Computed values

Crystal, Theory, Remark, Harmonic phonon specific heat at 100 K [J g⁻¹ K⁻¹], Harmonic phonon specific heat at 150 K [J g⁻¹ K⁻¹], Harmonic phonon specific heat at 200 K [J g⁻¹ K⁻¹], Harmonic phonon specific heat at 250 K [J g⁻¹ K⁻¹], Harmonic phonon specific heat at 300 K [J g⁻¹ K⁻¹], Harmonic phonon specific heat at 400 K [J g⁻¹ K⁻¹]
"amorphous zirconium tantalum niobium germanium oxide (Ta/(Zr+Ta+Nb+Ge) = 0.28, Nb/(Zr+Ta+Nb+Ge) = 0.27, Ge/(Zr+Ta+Nb+Ge) = 0.1)", r²SCAN+rVV10, a learned potential made the glass, 0.164, 0.249, 0.314, 0.363, 0.399, 0.447
"amorphous SiCN (atomic ratio Si:C:N = 42:42:16, ρ = 2.716 g/cm³)", r²SCAN+rVV10, a learned potential made the glass, 0.164, 0.333, 0.493, 0.633, 0.749, 0.917